Computed values

SiH4 on Si-terminated tetragonal WSi2(112) with 8.0 preadsorbed Cl atoms per nm² (A = 1.24 nm²) was studied in rev-vdW-DF2 (remark: the surface itself rearranges; the layer rearranges into a lower form than its reference; may include a further rebuilding of the surface), where its Si-H bond length within the adsorbate equals 1.49 Å.